Compound, Case, Functional, Remark, Arrhenius activation energy of the reaction from the adsorbed state (250 °C) [eV], Log10 of the rate constant of the reaction from the adsorbed state in s⁻¹ (250 °C), Log10 of the reaction probability per collision (250 °C)
bare Pt(111), "reaction Ru(tmm)(CO)3 → Ru(tmm)(CO)2* + CO* (Ru(tmm)(CO)3 = tricarbonyl(trimethylenemethane)ruthenium) at a full inhibitor layer of butanethiol (bound by BuSH → C4H9S* + ½ H2; 5.4 per nm²), 1.67 nm² cell, gas at 10 Pa", transition-state theory on optB88-vdW//r2SCAN+rVV10, "not checked against measurements; from a constrained structure, not a true saddle; with estimated vibrations", 3.41, -21.1, -34.5